Computed values

(11$\bar{2}$0)-oriented FrRuF$_{6}$ surface in R$\bar{3}$m, film thickness 4.1 Å by PBEsol -> ionization energy 7.23 eV
HfZr3Se8 in R-3m, sheet, 2 layers by HSE06+D3 -> ionization energy 6.14 eV